We ran rVV10 on triclinic Sc2Si4O11 in P-1, #2 (on the lattice of Al2Si4O11) and found that its frequency of the lowest Γ-point optical mode (negative values denote imaginary frequencies) is -177.5 cm⁻¹. We ran PET-OMat-S (machine-learned potential) on tetragonal Ta-Ni-Ga compound TaNi2Ga in P4/mmm, #123 and found that its G_VRH is 64.89 GPa, its VRH Young's modulus is 173.7 GPa, its elastic tensor component C11 is 232.8 GPa, its elastic tensor component C12 is 160.9 GPa, its elastic tensor component C13 is 152.3 GPa and its elastic tensor component C33 is 221.7 GPa. We ran HSE06 hybrid DFT on hexagonal RbZnSb (rubidium zinc antimonide) in P-6m2, #187 (on the lattice of KZnSb) and found that its theoretical minimum vertical band gap is 1.326 eV. We ran HSE06 hybrid DFT on Ba2N2H in C2/c (+1% biaxial strain in the (001) plane) and found that its density of states within about 0.2 eV of the Fermi energy is 0.148 states/eV per atom. When tetragonal ordered InAs0.75Sb0.25 in P-4m2, #115 is calculated with HSE06 hybrid DFT, the theoretical minimum vertical band gap is 0.224 eV. When tetragonal ScYOSe2 in P4/nmm, #129 is calculated with TPSS (remark: doubtful: it includes the strain energy of another functional's geometry), the formation energy is -2.46 eV atom⁻¹. We ran HISS on Ga3AlPSb3 in Amm2 and found that its theoretical minimum vertical band gap is 0.552 eV and its hole effective mass (harmonic mean over directions) is 0.147 mₑ. When hexagonal Au-Zn compound AuZn in P-6m2, #187 (on the lattice of AuAl) is calculated with HSE12s, the density of states within about 0.2 eV of the Fermi energy is 0.339 states/eV per atom. When Cd2SeS in P-4m2 (2 + 2 superlattice) is calculated with PET-OMat-S (machine-learned potential), the 300 K lattice thermal conductivity (LTC) transverse to the c axis is 9.168 W m-1 K-1. When LaPt2Cu in Cmmm is calculated with PET-OMat-S (machine-learned potential), the largest normal-mode wavenumber at the simulation cell's Brillouin-zone center is 169.3 cm⁻¹. We ran HSE06 hybrid DFT on orthorhombic MgCr2O5 (magnesium chromium oxide) in Cmcm, #63 (remark: doubtful: it includes the strain energy of another functional's geometry) and found that its formation energy is -1.95 eV atom⁻¹. When monoclinic Cs2AlVTe4 (cesium aluminum vanadium telluride) in C2, #5 is calculated with DFT (PBEsol), the speed of sound (longitudinal, polycrystalline) is 2.044 km/s, the transverse sound velocity vt of the polycrystalline aggregate is 1.104 km/s and the Debye temperature (elastic) is 108.2 K.